Relaxed structures from a DFT study of these cases:
- the reaction Ti* + iPrOH(g) → Ti(OiPr)* + H* (on O) at a top Ti atom (originally bonded to 5 O) on bare rutile TiO2(110)
- a top Ti atom (originally bonded to 5 O) carrying 1 OiPr (the surface has 1 H on its O atoms) on bare rutile TiO2(110)

They can include metastable forms and reference structures, such as a clean host or a free molecule. Learned potentials proposed many of the starting structures, and made any amorphous part.

A slab (C3H20O79Ti36), relaxed in r2SCAN+rVV10 with the first 54 atoms held:
138
Lattice="10.9719 0 0 3.3121 10.4601 0 0 0 30" pbc="T T F"
H 0.693 0.504 6
H 3.074 2.247 6
H 5.455 3.991 6
H 7.835 5.734 6
H 10.216 7.477 6
H 12.597 9.221 6
H 6.201 1.511 6.433
O 2.484 1.582 6.391
O 4.865 3.325 6.391
H 8.581 3.255 6.433
H 10.962 4.998 6.433
O 7.245 5.068 6.391
H 2.371 6.741 6.433
O 9.626 6.812 6.391
H 4.751 8.485 6.433
O 12.007 8.555 6.391
H 7.132 10.228 6.433
O 3.415 10.299 6.391
O 6.676 0.872 7.001
O 9.057 2.615 7.001
O 11.438 4.358 7.001
O 2.846 6.102 7.001
O 5.227 7.845 7.001
O 7.608 9.588 7.001
Ti 0 0 8.27
Ti 5.486 0 8.27
O 9.032 0.152 8.27
O 4.321 1.591 8.27
Ti 2.381 1.743 8.27
Ti 7.867 1.743 8.27
O 11.413 1.895 8.27
O 6.701 3.335 8.27
Ti 4.761 3.487 8.27
Ti 10.247 3.487 8.27
O 2.821 3.639 8.27
O 9.082 5.078 8.27
Ti 1.656 5.23 8.27
Ti 7.142 5.23 8.27
O 5.202 5.382 8.27
O 11.463 6.821 8.27
Ti 4.037 6.973 8.27
Ti 9.523 6.973 8.27
O 7.583 7.125 8.27
O 2.871 8.565 8.27
Ti 6.417 8.717 8.27
Ti 11.903 8.717 8.27
O 9.963 8.869 8.27
O 5.252 10.308 8.27
O 6.676 0.872 9.538
O 9.057 2.615 9.538
O 11.438 4.358 9.538
O 2.846 6.102 9.538
O 5.227 7.845 9.538
O 7.608 9.588 9.538
O 0.032 0 10.293
O 2.4 1.736 10.313
O 4.766 3.467 10.296
O 7.161 5.223 10.293
O 9.539 6.967 10.305
O 11.918 8.707 10.292
Ti 5.912 4.345 11.41
Ti 13.136 9.627 11.408
O 8.644 0.707 11.538
O 9.494 4.518 11.548
O 4.802 5.929 11.54
Ti 8.327 6.105 11.465
O 11.885 6.268 11.549
Ti 10.72 7.869 11.466
Ti 1.257 0.927 11.571
O 4.753 1.024 11.574
O 11.005 2.447 11.554
Ti 3.512 2.58 11.581
Ti 9.06 2.616 11.601
O 7.125 2.772 11.551
O 2.429 4.202 11.556
Ti 2.845 6.108 11.604
O 7.191 7.67 11.553
O 3.29 7.998 11.55
O 9.575 9.414 11.553
O 5.672 9.732 11.569
Ti 6.676 0.884 11.679
Ti 11.437 4.368 11.694
Ti 5.229 7.852 11.676
Ti 7.61 9.591 11.675
O 2.391 1.738 12.844
O 4.794 3.496 12.824
O 7.156 5.228 12.836
O 9.54 6.964 12.842
O 11.915 8.714 12.836
O 3.312 10.435 12.818
O 6.714 0.86 13.537
O 9.062 2.622 13.521
O 11.43 4.383 13.527
O 2.851 6.1 13.524
O 5.239 7.822 13.537
O 7.632 9.565 13.534
Ti 0.023 0.001 14.605
Ti 4.773 3.472 14.614
Ti 7.146 5.227 14.62
Ti 9.549 6.953 14.635
Ti 11.918 8.722 14.62
O 4.36 1.643 14.911
O 11.391 1.845 14.885
Ti 10.162 3.411 14.879
O 2.888 3.643 14.92
Ti 1.768 5.301 14.891
O 5.206 10.31 14.935
O 9.067 0.1 14.963
Ti 7.84 1.713 15.011
O 6.696 3.37 14.961
O 9.086 5.103 14.964
O 5.259 5.349 14.958
O 11.454 6.836 14.967
Ti 4.089 7.003 15.01
O 7.638 7.079 14.973
O 2.853 8.59 14.959
Ti 6.448 8.715 14.995
O 10.006 8.812 14.971
Ti 8.803 10.449 15
Ti 2.395 1.746 15.112
O 6.681 0.854 16.091
O 9.08 2.602 16.059
O 11.485 4.303 16.124
O 2.866 6.09 16.061
O 5.255 7.851 16.091
O 7.601 9.611 16.081
H 11.894 3.752 16.803
O 2.311 1.742 16.885
H 5.025 10.355 17.516
H 10.799 1.535 17.775
C 1.894 0.888 17.952
H 3.925 0.416 18.472
C 0.606 1.441 18.535
C 3.024 0.793 18.956
H 0.783 2.426 18.976
H 11.209 0.78 19.322
H 3.232 1.775 19.385
H 2.748 0.11 19.761

A slab (C3H20O79Ti36), relaxed in r2SCAN+rVV10 with the first 54 atoms held:
138
Lattice="10.9719 0 0 3.3121 10.4601 0 0 0 30" pbc="T T F"
H 0.693 0.504 6
H 3.074 2.247 6
H 5.455 3.991 6
H 7.835 5.734 6
H 10.216 7.477 6
H 12.597 9.221 6
H 6.201 1.511 6.433
O 2.484 1.582 6.391
O 4.865 3.325 6.391
H 8.581 3.255 6.433
H 10.962 4.998 6.433
O 7.245 5.068 6.391
H 2.371 6.741 6.433
O 9.626 6.812 6.391
H 4.751 8.485 6.433
O 12.007 8.555 6.391
H 7.132 10.228 6.433
O 3.415 10.299 6.391
O 6.676 0.872 7.001
O 9.057 2.615 7.001
O 11.438 4.358 7.001
O 2.846 6.102 7.001
O 5.227 7.845 7.001
O 7.608 9.588 7.001
Ti 0 0 8.27
Ti 5.486 0 8.27
O 9.032 0.152 8.27
O 4.321 1.591 8.27
Ti 2.381 1.743 8.27
Ti 7.867 1.743 8.27
O 11.413 1.895 8.27
O 6.701 3.335 8.27
Ti 4.761 3.487 8.27
Ti 10.247 3.487 8.27
O 2.821 3.639 8.27
O 9.082 5.078 8.27
Ti 1.656 5.23 8.27
Ti 7.142 5.23 8.27
O 5.202 5.382 8.27
O 11.463 6.821 8.27
Ti 4.037 6.973 8.27
Ti 9.523 6.973 8.27
O 7.583 7.125 8.27
O 2.871 8.565 8.27
Ti 6.417 8.717 8.27
Ti 11.903 8.717 8.27
O 9.963 8.869 8.27
O 5.252 10.308 8.27
O 6.676 0.872 9.538
O 9.057 2.615 9.538
O 11.438 4.358 9.538
O 2.846 6.102 9.538
O 5.227 7.845 9.538
O 7.608 9.588 9.538
O 2.4 1.727 10.314
O 4.767 3.466 10.293
O 7.167 5.223 10.292
O 9.543 6.959 10.304
O 11.924 8.7 10.29
O 3.353 10.458 10.294
Ti 5.967 4.276 11.406
Ti 13.19 9.561 11.404
O 8.643 0.702 11.525
O 11.007 2.445 11.549
O 7.127 2.77 11.548
O 4.809 5.929 11.54
Ti 8.388 6.024 11.468
O 7.196 7.673 11.539
Ti 10.782 7.789 11.462
O 9.57 9.409 11.533
Ti 1.313 0.857 11.589
O 4.752 1.017 11.562
Ti 3.563 2.514 11.571
Ti 9.104 2.548 11.601
O 2.425 4.195 11.555
O 9.5 4.511 11.56
O 11.879 6.256 11.565
O 3.299 8 11.559
Ti 7.661 9.523 11.593
O 5.682 9.728 11.574
Ti 6.705 0.835 11.687
Ti 11.486 4.309 11.678
Ti 2.899 6.056 11.669
Ti 5.269 7.802 11.679
O 2.403 1.735 12.846
O 4.792 3.497 12.814
O 7.155 5.231 12.832
O 9.535 6.973 12.842
O 11.909 8.721 12.826
O 14.27 10.452 12.823
O 6.711 0.845 13.525
O 9.066 2.58 13.522
O 11.448 4.336 13.534
O 2.873 6.09 13.532
O 5.265 7.802 13.536
O 7.658 9.552 13.519
Ti 4.777 3.46 14.603
Ti 7.152 5.223 14.617
Ti 9.545 6.956 14.634
Ti 11.921 8.713 14.609
Ti 3.338 10.449 14.615
O 4.382 1.621 14.897
Ti 7.975 1.808 14.897
O 6.711 3.349 14.937
O 2.913 3.625 14.926
O 2.85 8.581 14.948
O 5.203 10.275 14.896
Ti 8.714 10.385 14.869
O 9.054 0.093 14.988
O 11.413 1.82 14.951
Ti 10.309 3.496 15.003
O 9.084 5.104 14.956
Ti 1.697 5.222 14.99
O 5.263 5.326 14.972
O 11.451 6.846 14.954
Ti 4.042 6.949 15.009
O 7.634 7.069 14.977
Ti 6.39 8.674 14.999
O 10.008 8.824 14.993
Ti 2.393 1.726 15.142
O 7.61 9.601 16.048
O 6.679 0.873 16.137
O 9.072 2.602 16.06
O 11.489 4.328 16.079
O 2.861 6.087 16.087
O 5.237 7.825 16.091
H 7.051 0.367 16.866
O 2.521 1.713 16.891
H 4.411 2.139 17.513
H 2.943 4.148 17.832
C 3.408 2.036 17.957
H 7.007 10.416 18.432
C 2.969 3.35 18.575
C 3.417 0.88 18.938
H 1.971 3.247 19.003
H 2.427 0.759 19.382
H 3.664 3.633 19.369
H 4.134 1.078 19.737

A slab (C3H20O79Ti36), relaxed in r2SCAN+rVV10 with the first 54 atoms held:
138
Lattice="10.9719 0 0 3.3121 10.4601 0 0 0 30" pbc="T T F"
H 0.693 0.504 6
H 3.074 2.247 6
H 5.455 3.991 6
H 7.835 5.734 6
H 10.216 7.477 6
H 12.597 9.221 6
H 6.201 1.511 6.433
O 2.484 1.582 6.391
O 4.865 3.325 6.391
H 8.581 3.255 6.433
H 10.962 4.998 6.433
O 7.245 5.068 6.391
H 2.371 6.741 6.433
O 9.626 6.812 6.391
H 4.751 8.485 6.433
O 12.007 8.555 6.391
H 7.132 10.228 6.433
O 3.415 10.299 6.391
O 6.676 0.872 7.001
O 9.057 2.615 7.001
O 11.438 4.358 7.001
O 2.846 6.102 7.001
O 5.227 7.845 7.001
O 7.608 9.588 7.001
Ti 0 0 8.27
Ti 5.486 0 8.27
O 9.032 0.152 8.27
O 4.321 1.591 8.27
Ti 2.381 1.743 8.27
Ti 7.867 1.743 8.27
O 11.413 1.895 8.27
O 6.701 3.335 8.27
Ti 4.761 3.487 8.27
Ti 10.247 3.487 8.27
O 2.821 3.639 8.27
O 9.082 5.078 8.27
Ti 1.656 5.23 8.27
Ti 7.142 5.23 8.27
O 5.202 5.382 8.27
O 11.463 6.821 8.27
Ti 4.037 6.973 8.27
Ti 9.523 6.973 8.27
O 7.583 7.125 8.27
O 2.871 8.565 8.27
Ti 6.417 8.717 8.27
Ti 11.903 8.717 8.27
O 9.963 8.869 8.27
O 5.252 10.308 8.27
O 6.676 0.872 9.538
O 9.057 2.615 9.538
O 11.438 4.358 9.538
O 2.846 6.102 9.538
O 5.227 7.845 9.538
O 7.608 9.588 9.538
O 2.406 1.729 10.313
O 4.769 3.462 10.294
O 7.166 5.217 10.29
O 9.546 6.958 10.302
O 11.925 8.702 10.291
O 3.348 10.457 10.293
Ti 5.97 4.265 11.409
Ti 13.194 9.556 11.409
O 8.638 0.697 11.531
O 4.812 5.932 11.532
Ti 8.382 6.03 11.461
O 7.19 7.666 11.536
Ti 10.783 7.788 11.461
O 9.576 9.413 11.535
Ti 6.722 0.812 11.591
Ti 1.306 0.866 11.579
O 4.762 1.021 11.569
O 11.01 2.445 11.554
Ti 3.562 2.514 11.581
O 7.123 2.759 11.552
O 2.429 4.197 11.557
O 9.5 4.512 11.562
O 11.885 6.259 11.562
Ti 5.279 7.795 11.597
O 3.303 7.999 11.55
O 5.674 9.724 11.566
Ti 9.097 2.562 11.679
Ti 11.483 4.306 11.671
Ti 2.897 6.055 11.673
Ti 7.646 9.545 11.693
O 2.399 1.73 12.841
O 4.794 3.506 12.818
O 7.158 5.225 12.83
O 9.531 6.975 12.834
O 11.917 8.711 12.831
O 14.275 10.447 12.822
O 6.722 0.824 13.519
O 9.067 2.585 13.538
O 11.448 4.347 13.528
O 2.88 6.101 13.533
O 5.266 7.807 13.524
O 7.64 9.548 13.532
Ti 4.762 3.47 14.612
Ti 7.16 5.201 14.615
Ti 9.532 6.969 14.624
Ti 11.933 8.699 14.616
Ti 3.337 10.458 14.613
Ti 5.605 0.063 14.863
O 4.37 1.613 14.856
O 11.417 1.818 14.939
O 6.709 3.359 14.943
O 2.895 3.619 14.891
Ti 6.328 8.628 14.882
O 5.219 10.277 14.906
O 9.076 0.09 14.973
Ti 7.928 1.754 15.012
Ti 10.28 3.474 14.999
O 9.08 5.106 14.956
Ti 1.663 5.204 14.982
O 5.259 5.33 14.965
O 11.449 6.841 14.953
Ti 4.016 6.925 15.01
O 7.633 7.078 14.98
O 2.857 8.572 14.952
O 10.005 8.814 14.977
Ti 2.412 1.716 15.147
O 6.682 0.855 16.06
O 9.082 2.612 16.093
O 11.478 4.322 16.075
O 2.856 6.064 16.089
O 5.254 7.824 16.064
O 7.601 9.618 16.099
O 2.517 1.765 16.896
H 7.81 9.335 16.991
H 5.083 2.476 17.24
H 4.08 3.983 17.264
C 4.349 3.066 17.798
C 3.103 2.245 18.098
H 1.754 3.907 18.29
H 3.389 1.35 18.667
H 4.824 3.369 18.733
C 2.057 3.032 18.865
H 1.175 2.417 19.048
H 2.465 3.357 19.823
